| formula | symmetry | functional | result |
|---|---|---|---|
| MnGa5 | I4/mcm, No. 140 | r²SCAN | formation energy from the elements -0.03 eV per atom |
| LaAu10Al2 | Fmmm, No. 69 | r²SCAN | lanthanum 5d density of states at the Fermi energy per eV per lanthanum atom 0.75; lanthanum 4f density of states at the Fermi energy per eV per lanthanum atom 0.092; gold 5d density of states at the Fermi energy per eV per gold atom 0.085; aluminum 3p density of states at the Fermi energy per eV per aluminum atom 0.32 |